DFT results

DFT-PBEsol run on Si2 Ti1 Zr1(010) surface in Pmc21, 15.5 Å film finished: work function = 3.81 eV
DFT-PBEsol run on Cd1 Mg1 S1 Se1(11-20) surface in P3m1, 8.3 Å film finished: mean distance to the nearest neighbour = 2.457 Å, distance between the film's outermost nuclei = 6.725 Å, shortest distance between two atoms = 2.372 Å
MACE-MPA-0 (machine-learned potential) run on Hf1 O4 Zr1 in I41/a, neutral Zr interstitial, 24-atom cell, from the pure elements finished: defect formation energy = 4.35 eV
DFT-PBE run on C1 Nb1(110) surface in F-43m, 6.8 Å film finished: surface energy = 1.90 J/m² [measured: C1 Nb1 (Fm-3m): mean surface energy = 2.35 J/m²]
DFT-PBEsol run on Al1 Cu6 Sn1 in Pmm2, neutral Al-site vacancy, 32-atom cell, from the pure elements finished: defect formation energy = 2.39 eV
PBE+D3(BJ) run on NbWN2Cl2 in Cm, sheet, 2 layers finished: mean distance to the nearest neighbour = 2.184 Å, height between the outermost atoms = 8.459 Å, mean spacing of the layers = 5.588 Å
DFT-PBE run on Cd1 Mg2 S4 Zn1 in P3m1 finished: volume = 23.1 Å³ per atom
DFT-PBE run on K1 La2 O12 Rb1 Sn4 in I4/mmm finished: energy of formation = -2.10 eV per atom
PBE+D3(BJ) run on Cl8 Hf1 Zr1 in P-1 finished: lattice constant a = 6.318 Å, lattice constant b = 7.396 Å, lattice constant c = 11.97 Å, density = 3.352 g/cm³, mean distance to the nearest neighbour = 2.386 Å, mean distance from Zr to its 6 nearest neighbours = 2.502 Å
DFT-PBEsol run on Cd2 Mg8 S8 Se1 Te1 in Pm finished: computed band gap = 1.24 eV
DFT (r2SCAN) run on zircon-type LuVO4(110) surface, 9.9 Å film finished: computed smallest direct gap = 3.018 eV [measured: bulk LuVO4 (I41/amd): band gap = 3.8 eV (single crystal)]
DFT-PBE run on C1 Hf2 N2 Zr1(10-10) surface in P-3m1, 5.6 Å film finished: surface energy = 2.69 J/m²
DFT-PBE run on ZrSiO4 in I-4m2, (100) surface, 9.3 Å film finished: surface energy = 0.74 J/m²
DFT-PBEsol run on Ga1 O3 Sc1 in R3c finished: density = 5.087 g/cm³, mean distance to the nearest neighbour = 1.960 Å, lattice constant a = 5.172 Å, lattice constant c = 13.75 Å, mean distance from Sc to its 6 nearest neighbours = 2.114 Å, mean distance from Ga to its 6 nearest neighbours = 2.022 Å
PET-OMat-S (machine-learned potential) run on Co2 Pt3 Rh1 in P4/mmm finished: volume = 13.9 Å³ per atom
PBE+D3(BJ) run on Cu1 I1 in P3m1, two-dimensional (2D) nanosheet, 2 layers finished: ionization potential = 4.72 eV [measured: Cu1 I1 (F-43m): ionisation energy = 6 eV (photoemission threshold)]
DFT-PBE run on Co1 Ga1, (110)-oriented film, about 12 Å thick, with Al for the outermost Ga finished: density of states within about 0.2 eV of the Fermi level = 0.606 states/eV per atom
PBE+D3(BJ) run on 1T-TiTe2, two-dimensional (2D) nanosheet, 3 layers finished: mean distance to the nearest neighbour = 2.751 Å, height between the outermost atoms = 16.40 Å, mean spacing of the layers = 6.444 Å
DFT-PBEsol run on Ti2TaNiPd2Ge3 in Amm2 finished: computed band gap = 0.00 eV
DFT (LDA) run on stishovite (SiO2) in P42/mnm, (100) surface plane, 6.4 Å film finished: surface energy = 1.74 J/m² [measured: SiO2 (phase not stated): mean surface energy = 0.307 J/m² (silica)]
PBE+D3 run on β-Ga2O3(100) surface in C2/m, 11.9 Å film finished: computed smallest direct gap = 2.235 eV [measured: bulk Ga2O3 (β, C2/m): smallest direct gap = 4.9 eV (ARPES)]
PBE+D3(BJ) run on Au1 Br1 in P42/ncm, two-dimensional (2D) nanosheet, 3 layers (remark: doubtful) finished: mean distance to the nearest neighbour = 2.488 Å, height between the outermost atoms = 16.46 Å
revPBE+D3(BJ) run on Ca2 Ga3 Ge3 H3 Sr1 in R3 finished: mean electron mass = 0.26 electron masses
GFN1-xTB (tight binding) run on In4P3Sb in I-42m finished: elastic constant C44 = 23.01 GPa, Poisson's ratio (Hill average) = 0.367, Vickers hardness (empirical estimate) = 2.771 GPa, longitudinal speed of sound in a polycrystal = 4.194 km/s, transverse speed of sound in a polycrystal = 1.921 km/s, elastic Debye temperature = 211.9 K